ordered In0.5Ga0.5Sb (P3m1), (11-20) face, 8.9 Å thick layer
functional: LDA
ionization potential: 4.85 eV

LaYO3, slab cut parallel to the (010) plane, thickness ≈ 8 Å, indices referred to the ordered cell, Sc substituted for the outermost La
functional: PBEsol
ionization potential: 4.91 eV

GeBi2Te4 (R3m), 2D sheet, 1L
functional: rVV10
remark: doubtful
ionization potential: 4.77 eV

CuPt-ordered GaP0.5As0.5, (11-20) face, 4.0 Å thick layer
functional: PBE
ionization potential: 5.40 eV

ordered In0.4Ga0.6As (C2), (100) face, 18.5 Å thick layer
functional: AM05
ionization potential: 4.60 eV

GaAlAs2 (R3m), (11-20) surface, 6.0 Å film
functional: PBEsol
ionization potential: 5.19 eV

Cd2HgSeTe2 (P3m1), (11-20) face, 4.5 Å thick layer
functional: PBE
ionization potential: 5.29 eV

Al2O3 (R-3), (11-20) face, 9.6 Å thick layer
functional: BLYP+D3(BJ)
ionization potential: 7.11 eV

ordered SrSe0.5S0.5 (P4/mmm), (110) face, 15.5 Å thick layer
functional: LDA
ionization potential: 4.36 eV

ordered Ge0.75Sn0.25 (P3m1), (11-20) face, H-passivated thin film, t = 8.3 Å
functional: r2SCAN+SOC
ionization potential: 4.70 eV

HfZrS4 (P2/m), sheet, 2 layers
functional: LDA
ionization potential: 6.29 eV

GaAlO3 (R3c), (11-20) face, 9.8 Å thick layer
functional: r2SCAN
ionization potential: 7.39 eV

ordered Na0.5Li0.5Cl (P4/mmm), (110) face, 5.4 Å thick layer
functional: HSE06
ionization potential: 7.91 eV

HfGeO4 (Cmmm), (100) face, 9.8 Å thick layer
functional: PBE
ionization potential: 7.66 eV

ordered CdSe0.5Te0.5 (R3m), (11-20) face, 6.7 Å thick layer
functional: HSE06@PBE
ionization potential: 5.87 eV

SnPbO2, 2D sheet
functional: r2SCAN+rVV10
ionization potential: 4.91 eV

rocksalt RbBr, (110) face, 14.5 Å thick layer
functional: PBEsol
ionization potential: 5.50 eV

ordered Si0.5Ge0.5 (P63/mmc), (0001) face, H-passivated thin film, t = 12.8 Å
functional: PBEsol
ionization potential: 4.51 eV

InTeI, 2D sheet
functional: LDA
ionization potential: 6.33 eV

TaNbO5 (Cm), (010) face, 9.6 Å thick layer
functional: vdW-DF-C09
ionization potential: 6.01 eV

ordered Mg0.5Cd0.5S, slab cut parallel to the (11-20) plane, approx. thickness: 8 Å, orientation: {110} (parent cubic basis), substitution: Se for outermost S
functional: r2SCAN
ionization potential: 6.26 eV

Ge3SSeTe, 2D sheet
functional: r2SCAN
remark: doubtful
ionization potential: 5.75 eV

CaMgH4 (P21/m), (100) face, 5.8 Å thick layer
functional: HSE06+D3(BJ)
ionization potential: 6.40 eV

HfS2 (P63/mmc), sheet, 2 layers
functional: PBE+D3(BJ)
ionization potential: 6.60 eV

Li3Al2GaO6 (P31m), (10-10) face, 13.9 Å thick layer
functional: HSE06@PBE
ionization potential: 7.19 eV

monoclinic InSe, 2D sheet, 3 monolayers
functional: PBEsol+D3(BJ)
ionization potential: 5.42 eV

Al5GaAs6 (P31m), (10-10) face, 18.2 Å thick layer
functional: PBEsol
ionization potential: 5.24 eV

Al3N2As (Imm2), (100) face, 4.9 Å thick layer
functional: PBEsol
ionization potential: 5.14 eV

InGaNAs, slab cut parallel to the (11-20) plane, thickness ≈ 8 Å, indices referred to the ordered cell, Sb substituted for the outermost As
functional: PBE+D3(BJ)
ionization potential: 4.84 eV

Ge3H, sheet, with F for the outermost H
functional: MS2
ionization potential: 7.26 eV

ordered MgSe0.75Te0.25 (Cm), (010) face, 10.8 Å thick layer
functional: HSE06+D3(BJ)
ionization potential: 6.62 eV

InSb3Te6 (Pm), 2D sheet, 1L
functional: PBE+D3(BJ)
remark: doubtful
ionization potential: 4.87 eV